| Formula | Symmetry | Method | Remark | Result | measured |
|---|---|---|---|---|---|
| LiHg2InTe4 | I-42m | DFT (PBEsol) | without LO-TO splitting | maximum zone-center phonon frequency (no LO-TO splitting) 321 cm-1 | - |
| Tl2Pb(SeO4)2 | R-3m, No. 166 | HSE06 hybrid DFT | - | theoretical smallest direct gap 5.06 eV | - |
| Tb2PbC | P63/mmc | DFT (PBEsol) | - | formation enthalpy -0.51 eV/atom | - |
| Sc2BC2 | I4/mmm, No. 139 | r2SCAN meta-GGA | - | square root of the Fermi-surface average of v_F² 4.49 10⁵ m/s; intermediate-to-minimum plasma frequency ratio 1.0 | - |
| BiGaO3 | Cm, No. 8 | DD-r2SCANH with spin-orbit coupling | - | theoretical energy gap 3.64 eV | - |
| sodium tungstate (Na2WO4) | C2/c, No. 15 | r2SCAN meta-GGA | - | formation enthalpy -2.28 eV/atom | Na2WO4 (Fd-3m): formation enthalpy -1543.9 kJ/mol |
| Tl2PbSe2 | P-3m1, No. 164 | r2SCAN+rVV10 | - | theoretical offset of the lowest direct gap above the band gap Eg in a free-standing single layer 0.35 eV; monolayer ionization potential 4.13 eV; vacuum level difference across the freestanding monolayer 0.00 eV; theoretical ΔEg (free-standing 1L − bulk) 1.05 eV; areal magnetization of an isolated monolayer 0 μB per nm² | - |
| CrNiB3 | Cmcm | r2SCAN meta-GGA | - | V/N 7.8 A^3/atom | - |
| SrSbIF5 | P21/c | r2SCAN+rVV10 | - | formation enthalpy -2.84 eV/atom | - |
| NbO2I | Pnma, No. 62 | a symmetry test for polarity (on r2SCAN+rVV10's structure) | - | intrinsic coercive electric field Ec 0.0 MV/cm | - |
| OsIr7Al8 | Pm-3m | phonons alone in r2SCAN, at 300 K | - | r2SCAN electron mean free path at 300 K 145.4 nm | - |
| Li2MgGeS4 | Pmn21, No. 31 | r2SCAN meta-GGA | without LO-TO splitting | maximum zone-center phonon frequency (no LO-TO splitting) 419 cm-1 | - |
| lead(II) sulfide (PbS) | C2/m, No. 12 | r2SCAN meta-GGA | - | mh* along the heaviest direction 0.53 m_e; splitting between the top two valence bands at the VBM 0.35 eV; minimum interband spacing to the next-higher band over near-edge electron states 0.11 eV; smallest separation ΔE_min to the next band for near-edge hole states 0.22 eV; energy of the lowest opposite-spin conduction state above the conduction band minimum 0.00 eV; abs(Ev↑ − Ev↓) 0.00 eV | PbS (Fm-3m): hole mass 0.1 m_e (approximate) |
| SbB4As3O16 | I-4, No. 82 | r2SCAN+rVV10 | - | density ρ 3.86 g/cc; decomposition energy ΔEd (compound minus competing phases) 52 meV/atom; E_coh per atom 5.29 eV/atom | - |
| RbNbWO6 | Cc, No. 9 | r2SCAN meta-GGA | - | electronic dielectric permittivity εel (r2SCAN meta-GGA) 4.40 | - |
| Ni3Pt2Si2S9 | C2/m, No. 12 | r2SCAN meta-GGA | - | density ρ 4.47 g/cc; decomposition energy ΔEd (compound minus competing phases) 72 meV/atom; E_coh per atom 4.37 eV/atom; density of states at the Fermi energy 0.31 per eV per atom | - |
| CsTlI2 | P4/mmm, No. 123 | Pollmann-Büttner model on r2SCAN+rVV10, with the ions' screening | - | phonon-screened direct-exciton binding energy Eb 0.0732 eV; exciton radius for the direct transition with phonon screening 11.5 Å | - |
| Ca3IrPt2Cd3 | P-62m, No. 189 | r2SCAN meta-GGA | - | V/N 21.8 A^3/atom | - |
| LuRh3H8 | Pm-3m, No. 221 | r2SCAN meta-GGA | - | density ρ 9.02 g/cc; E_coh per atom 3.49 eV/atom; density of states at the Fermi energy 0.134 per eV per atom | - |
| NaTmTl4Pb2 | I4/mmm, No. 139 | PBEsol, Reuss's bound at 300 K | - | BR (300 K, PBEsol) 40 GPa | - |
| Cd2ZnTeO6 | R3, No. 146 | a calculation of effective masses (r2SCAN on HSE06's structure, without spin-orbit coupling) | - | mean hole effective mass mh* 4.90 m_e; conduction-band density of states effective mass 0.23 m_e; lightest principal electron mass 0.23 m_e; heaviest principal electron mass 0.24 m_e; energy separation to the next conduction band at the CBM 4.29 eV; m*_DOS,h 8.19 m_e | - |
| Lu2PdO4 | Cmce, No. 64 | r2SCAN meta-GGA | - | formation enthalpy -2.89 eV/atom | - |
| KZn(SO4)F | P4/n | r2SCAN meta-GGA | - | frequency of the highest optical mode at q = 0 neglecting LO–TO splitting 1192 cm-1; position of the strongest IR band 1097 cm-1; ratio of strongest-line to total infrared intensity (I_max/I_tot) 55 %; band strength A of the most intense infrared absorption 2000 km/mol per formula unit; total integrated infrared absorption intensity per unit volume 28.93 km/mol per Å³ | - |
| Yb2AlGe2 | P4/mbm, No. 127 | r2SCAN meta-GGA | - | V/N 21.0 A^3/atom | - |